{"formula": "Si", "sg": "Fd-3m, no. 227", "case": "substitutional Te on the Si site at a perfect 60° dislocation, Burgers vector 1/2⟨110⟩, line along ⟨110⟩, glide plane (111), core structure: glide set, with a 5/7 ring and its core atoms paired along the line, one defect per 15.4 Å of line", "xc": "DFT (r2SCAN)", "nearest-neighbor distance of Te in bulk, q = +2 [Å]": 2.63, "Löwdin atomic charge on Te in the bulk (q = +2) [e]": 0.43}